Within WC, the neutral aluminum vacancy in AlBN<sub>2</sub> (P-4m2, tetragonal) (32-site supercell, all Δμ = 0 relative to the elemental phases) (remark: doubtful: it includes the strain energy of another functional's geometry) is found to have a formation enthalpy of 7.40 eV.

Within r²SCAN, the neutral boron vacancy (site 1 of 4) in B<sub>2</sub>NP (R3m, rhombohedral) (32-site supercell, all Δμ = 0 relative to the elemental phases) is found to have a formation enthalpy of 2.73 eV.